Computed values

With PBE+D3, we obtain for a two-dimensional structure of AlGa₅Se₃S₃ a mixing energy relative to isostructural Ga₂SeS and Al₂SeS sheets of -4.567 meV atom⁻¹.